Computed values

Q: What does SCAN give for Sc3CoC4 (space group Immm, orthorhombic) (-1% strain applied along the [100] axis)?
A: The electronic density of states near the Fermi level (within about 0.2 eV) is 0.345 states/eV per atom.

Task: estimate the GGA-PBE result for ordered Ga0.75Al0.125In0.125P (space group Pm, monoclinic) (+1.6% uniaxial deformation along [010], cell otherwise fixed).
Answer: hole conductivity effective mass (directional harmonic mean) 0.249 m₀, E_strained − E_unstrained 2.355 meV per atom and σ_uniaxial (tensile > 0) 2.234 GPa

Task: estimate the GGA-PBEsol result for CdZnS2 (space group P3m1) (+1% biaxial strain in the (10-10) plane).
Answer: computed Eg (direct) 1.137 eV

Task: estimate the GGA-PBEsol result for CoNi2Al (space group R-3m, rhombohedral).
Answer: mean atomic volume 11 Å³ per atom

Task: estimate the LDA result for alpha2-trititanium aluminide (remark: without LO-TO splitting).
Answer: highest Γ-point phonon frequency 331 cm⁻¹

Task: estimate the GGA-PBEsol result for ordered Ta0.5Nb0.5C (space group R-3m, rhombohedral).
Answer: electronic density of states near the Fermi level (within about 0.2 eV) 0.328 states/eV per atom and mean Fermi velocity ⟨vF⟩ 7.640 10⁵ m/s

Task: estimate the LDA result for ordered Al0.25In0.75As (space group Cm, monoclinic).
Answer: computed bandgap energy 0.2 eV

Task: estimate the PBE+D3(BJ) result for ordered CaTe0.5Se0.5 (space group P4/nmm, tetragonal).
Answer: mean atomic volume 28 Å³ per atom

Task: estimate the LDA (VWN) result for ZrPtS4 (space group P2/m, monoclinic).
Answer: computed Eg (direct) 0.709 eV

Task: estimate the GLLB-SC result for ScNbO4 (scandium niobate) (space group P-4m2, tetragonal) (P = 4 GPa).
Answer: hole conductivity effective mass (directional harmonic mean) 1.590 m₀

Task: estimate the MACE-MPA-0 (machine-learned potential) result for Pd5CdSe (space group P4/mmm, tetragonal) (remark: without LO-TO splitting).
Answer: highest Γ-point phonon frequency 170 cm⁻¹

Q: What does GGA-PBEsol give for ordered W0.5Mo0.5O3 (space group P4cc, tetragonal) (+2% isotropic strain within the (110) plane)?
A: The strain along the (110) plane normal is 1.248 %.